DFT results

Calculations on neutral Li_i in monoclinic ordered Ge0.7Si0.3 (Cm, no. 8) (30-atom cell) with PBEsol yield a maximum atomic displacement in the host lattice of 0.104 angstrom.
With PBEsol, we obtain for a neutral H interstitial in GeSi5N8 (R-3m) (28-atom cell) a maximum atomic displacement in the host lattice of 0.128 angstrom.
With PBEsol, we obtain for neutral Te_i in trigonal ordered MgS0.5Te0.5 (P3m1, no. 156) (32-atom cell) a maximum atomic displacement in the host lattice of 0.898 angstrom.
With r2SCAN, we obtain for a neutral O vacancy (site 4 of 4) in La2TaNbO8 (P2) (24-atom cell) a maximum atomic displacement in the host lattice of 0.301 angstrom.